Crystal & Case & Method & Remark & Result \\
\hline
Mo(110), with half a layer of O in threefold hollows (2×1) & surface Mo atom (bonded to O and 10 Mo, and to O of the adsorbate; 1.0 Å below the adsorbate-free surface's top heavy atom) beside reacted Hf(OtBu)4 (split into C12H27HfO3 (on O) and C4H9O (on Mo)), coverage 0.55 per nm² & r²SCAN+rVV10 & other products may be lower & bond distance R(Mo–O) 2.19 Å; shortest Mo-Mo bond distance 2.57 Å; longest Mo–Mo bond length 3.26 Å; distance from surface Mo to the bonded O atom of the adsorbate 2.09 Å \\
SiH₃CH₃ on EtCp-precovered (1.9 nm⁻²) Ni/Si-terminated NiSi(111) & slab cell with a surface area of 1.54 nm² & r²SCAN+rVV10//rev-vdW-DF2 & the same calculation in rev-vdW-DF2 missed its lab check on clean surfaces & adsorption energy (negative values indicate binding) -0.42 eV \\
B4 ZnO & point defect N_O, charge state +1, 2 unpaired electrons, free-carrier scattering neglected, defect concentration 1 × 10²⁰ cm⁻³ & r²SCAN + T-matrix and Boltzmann transport & this method missed its lab check on dopants that give free carriers; the defect's scattering is probably a little low; leaves out scattering by the defect's spin or reorientation; the longest shear waves are probably too slow; sensitive to a small gap between the defect's levels & ⟨τph-def⁻¹⟩ at 0.5 THz (IFC perturbation only) 0.18 ns⁻¹; ⟨τph-def⁻¹⟩ at 1 THz (IFC perturbation only) 1.9 ns⁻¹ \\
amorphous Ga-Zn oxide (Ga:Zn = 2:1) & O atom (bonded to 3 Ga; 3.50 Å from the defect) at an O vacancy (charge 0; the missing O was bonded to 2 Ga and 2 Zn; nearest metals Zn at 2.1 Å, Ga at 2.2 Å, Ga at 2.2 Å, Zn at 2.3 Å and Ga at 3.5 Å) & LAK on r²SCAN geometries & such values missed their lab check; a learned potential made the glass & ¹⁷O QCC (C_Q) 6.08 MHz \\
O₃ on C₂H₅-precovered Ru(0001) (4.9 C₂H₅/nm²) & slab cell with a surface area of 1.02 nm² & RPBE//rev-vdW-DF2 & the same calculation in rev-vdW-DF2 missed its lab check on clean surfaces; includes a transfer of charge that depends on the cell, and is probably overstated; an adsorbed state may be short-lived; only a state on top of the layer, and a chemisorbed one may have been missed; it may split as it lands; the layer has a lower arrangement that the search missed; the search may have missed a lower arrangement of the layer & adsorption energy (negative values indicate binding) -0.41 eV \\
zinc-blende GaAs & Si_As–Va_Ga pair, charge -1, spin 1/2, about Cs symmetry, nucleus: As with 3 Ga at 2.42 to 2.46 Å, 3.74 Å from the atom with the most spin, mean of 2 alike & HSE06 & this charge is never the stable one & CQ(⁷⁵As) -44.9 MHz; nuclear quadrupole coupling asymmetry η 0.20; Voronoi spin population of the atom 0.034 electrons; spin-up minus spin-down s occupation in the atom's PAW sphere 0.005 electrons; Np↑ − Np↓ in the atom's PAW sphere 0.015 electrons; d contribution to the site's PAW-sphere spin magnetisation 0.001 electrons \\
Rh(C₂H₄)₂* → Rh(C₂H₄)* + C₂H₄* step on a mixed Al/Rh-terminated RhAl(110) slab carrying 5.9 co-adsorbed AlCl per nm² & slab cell with a surface area of 1.01 nm² & r²SCAN+rVV10//rev-vdW-DF2 & this method puts whole depositions too far uphill; an adsorbed state may be short-lived & reaction energy E_rxn, non-interacting separate adsorbates -0.80 eV \\
amorphous In-Zn oxide (In:Zn = 1:3) & In atom (with a share of the trapped electrons; neighbours O at 2.08, 2.09 and 2.17 Å; nearest metal In at 3.04 Å; 1.5 Å from the defect) at an O vacancy (charge 0; the missing O was bonded to 2 In and 2 Zn; nearest metals In at 1.5 Å, In at 2.0 Å, Zn at 2.5 Å, Zn at 2.9 Å and Zn at 3.0 Å) & LAK ΔSCF on r²SCAN geometries & not checked against measurements; a learned potential made the glass; includes a lasting rearrangement of the glass & ΔEB(In 3d) with respect to the pristine-film In average -0.67 eV \\